First-principles data

HSE06+BSE run on ScInAl2N4 in P2/m, at 6 GPa finished: refractive index at 589 nm with excitons = 2.658
HSE06+BSE run on BaBi2ZrO6 in R-3 finished: refractive index at 589 nm with excitons = 2.334
HSE06+BSE run on CuPN2 in I-42d, +2.4% uniaxial strain along [001], other dimensions held finished: refractive index at 589 nm with excitons = 2.422
HSE06+BSE run on 3C-carborundum in F-43m, (111) in-plane biaxial strain of +1% finished: refractive index at 589 nm with excitons = 2.768 [experiment: unstrained SiC (cubic, F-43m): refractive index 2.6264 (at 691 nm, 300 K, high purity, defect free)]
G0W0+BSE run on ZnO in P3m1 finished: refractive index at 589 nm with excitons = 2.156 [experiment: ZnO (zincite, P63mc): refractive index 2.013 (at 589 nm)]
G0W0+BSE run on TlNbO4 in P2/c finished: refractive index at 589 nm with excitons = 2.455
HSE06+BSE run on GaAl2P3 in P3m1 finished: refractive index at 589 nm with excitons = 3.260
HSE06+BSE run on Mg6HfO8 in Fm-3m finished: refractive index at 589 nm with excitons = 1.863